compound, symmetry, system, functional, remark, result
Sr2GeSe2S2, Ama2, -, r2SCAN+rVV10, -, formation energy -1.60 eV per atom
CuAlBr4, P-42c, -, r2SCAN, -, formation energy -0.99 eV per atom
Cs2HgBr4, P21/c, -, HSE06, -, calculated least direct gap 3.74 eV
ZrGe2O6, P-31m, -, HSE06, -, calculated least direct gap 5.50 eV; calculated band gap with spin-orbit coupling 5.32 eV
BaCuO2(010) surface, Cmcm, -, r2SCAN, -, ionization potential 2.55 eV
TiV2Mo3B4, Amm2, -, r2SCAN, -, net magnetic moment 0.00 μB per atom
Fe9Co2, C2/m, -, r2SCAN, -, calculated band gap 0.00 eV
Pa3Ru7P4(100) surface, C2/m, -, r2SCAN, -, surface energy 1.76 J/m²
V6Fe7, R-3m, -, "r2SCAN, for the best-conducting or the mean polarisation", above a zero of ε1 at 0.55 eV that is too damped to count, energy of the lowest plasmon for the best-conducting or the mean polarisation 10.41 eV
Cu2CdSnSe2S2, C2, (100) surface, r2SCAN+rVV10, -, ionization potential 5.08 eV
AgZn2InTe4, I-42m, -, r2SCAN+rVV10, -, formation energy -0.42 eV per atom
SnGe4Te4Se, R3m, -, r2SCAN+rVV10, -, shear modulus 27 GPa; Young's modulus 65 GPa
monoclinic double perovskite Sr2DyTaO6, -, -, HSE06, 4f levels left out, calculated band gap 5.50 eV
ordered ZnTe0.5Se0.5, I-42d, -, "a model fitted to full electron-phonon transport (PBEsol, on bands fitted to HSE06's)", -, "best power factor with electrons, as a mean over directions, by a model fitted to full matrix elements 6.5 μW/(cm K²)"
SrRh2P2, I4/mmm, -, PBEsol, -, net magnetic moment 0.00 μB per atom
ordered GeSe0.5S0.5, P21/m, -, "HSE06, on the structure from r2SCAN+rVV10", -, electronic permittivity in HSE06 11.34
CdZn2Se3, Cc, -, r2SCAN+rVV10, -, lattice thermal conductivity along a at 300 K by the Boltzmann equation in r2SCAN 6.21 W/(m K); lattice thermal conductivity along b at 300 K by the Boltzmann equation in r2SCAN 5.48 W/(m K); lattice thermal conductivity along c at 300 K by the Boltzmann equation in r2SCAN 5.90 W/(m K); free path beyond which half of the heat is carried at 300 K by the Boltzmann equation in r2SCAN 143.9 nm; mean lattice thermal conductivity with one isotope of each element at 300 K by the Boltzmann equation in r2SCAN 5.92 W/(m K); share of the heat-carrying phonons' scattering that is by four-phonon collisions at 300 K by the Boltzmann equation in r2SCAN 15.9 %
orthorhombic Ca2Ge, -, -, HSE06, -, calculated least direct gap 0.74 eV
orthorhombic perovskite SrRhO3, -, -, r2SCAN, -, formation energy -1.84 eV per atom
orthorhombic LiGaS2, -, -, r2SCAN, -, "electronic permittivity 4.54; lowest optical vibration at Γ 79 cm⁻¹; highest vibration at Γ, with the longitudinal shift 442 cm⁻¹; mean frequency of the polar vibrations 270 cm⁻¹"
Sc5ZrN4(100) surface, C2/m, -, r2SCAN, -, work function 2.63 eV
Y4CuTe3, Cmmm, "temperature: 300, mass of: Cu, mass: 300.0", "Boltzmann equation in the hybrid HSE06, with Cu's mass set to 300", "without scattering by electrons; metallic, and in good metals electrons carry most of the heat; the lattice part leaves out scattering by electrons, so may be too high", "mean lattice thermal conductivity at 300 K by the Boltzmann equation in HSE06, with one element's mass changed 6.28 W/(m K); lattice thermal conductivity in its best direction at 300 K by the Boltzmann equation in HSE06, with one element's mass changed 7.05 W/(m K); lattice thermal conductivity in its worst direction at 300 K by the Boltzmann equation in HSE06, with one element's mass changed 5.33 W/(m K); ratio of the best direction's lattice thermal conductivity to the worst's at 300 K by the Boltzmann equation in HSE06, with one element's mass changed 1.32; mean lattice thermal conductivity with one isotope of each element at 300 K by the Boltzmann equation in HSE06, with one element's mass changed 6.37 W/(m K); lattice thermal conductivity along a at 300 K by the Boltzmann equation in HSE06, with one element's mass changed 7.05 W/(m K)"
SrN2, I4/mmm, -, r2SCAN+rVV10, -, formation energy -0.73 eV per atom
VPd6Al, P4/mmm, -, PBEsol, -, formation energy -0.48 eV per atom